First-principles data

La₂Zn₃Ge₆ [Cmcm], r2SCAN-relaxed structure, c < a < b by r2SCAN + spin-orbit coupling → ballistic-limit conductance per cross-sectional area, current crossing the (001) plane 0.196 ×10¹⁵ S/m², ballistic-limit conductance per cross-sectional area, current crossing the (100) plane 0.196 ×10¹⁵ S/m², ballistic-limit conductance per cross-sectional area, current crossing the (010) plane 0.0960 ×10¹⁵ S/m², ballistic-limit conductance per cross-sectional area, current crossing the (110) plane 0.193 ×10¹⁵ S/m², ballistic-limit conductance per cross-sectional area, current crossing the (101) plane 0.212 ×10¹⁵ S/m², ballistic-limit conductance per cross-sectional area, current crossing the (011) plane 0.193 ×10¹⁵ S/m²
LiCaPb [P6̄m2], after r2SCAN structural relaxation by HSE → ballistic-limit conductance per cross-sectional area, current crossing the (0001) plane 0.208 ×10¹⁵ S/m², ballistic-limit conductance per cross-sectional area, current crossing the (101̄0) plane 0.214 ×10¹⁵ S/m², ballistic-limit conductance per cross-sectional area, current crossing the (112̄0) plane 0.219 ×10¹⁵ S/m², ballistic-limit conductance per cross-sectional area, current crossing the (101̄1) plane 0.217 ×10¹⁵ S/m²
BaGe (barium monogermanide) [Cmcm], r2SCAN-relaxed structure, c < a < b by r²SCAN → ballistic-limit conductance per cross-sectional area, current crossing the (001) plane 0.141 ×10¹⁵ S/m², ballistic-limit conductance per cross-sectional area, current crossing the (100) plane 0.0965 ×10¹⁵ S/m², ballistic-limit conductance per cross-sectional area, current crossing the (010) plane 0.0449 ×10¹⁵ S/m², ballistic-limit conductance per cross-sectional area, current crossing the (110) plane 0.0933 ×10¹⁵ S/m², ballistic-limit conductance per cross-sectional area, current crossing the (101) plane 0.127 ×10¹⁵ S/m², ballistic-limit conductance per cross-sectional area, current crossing the (011) plane 0.134 ×10¹⁵ S/m²
body-centered cubic magnesium by LAK (remark: not checked against measurements; the lattice has imaginary phonons at 295 K in one or more functionals) → ballistic-limit conductance per cross-sectional area, current crossing the (001) plane 0.790 ×10¹⁵ S/m², ballistic-limit conductance per cross-sectional area, current crossing the (110) plane 0.812 ×10¹⁵ S/m², ballistic-limit conductance per cross-sectional area, current crossing the (111) plane 0.822 ×10¹⁵ S/m², ballistic conductance per area, mean over all planes 0.815 ×10¹⁵ S/m²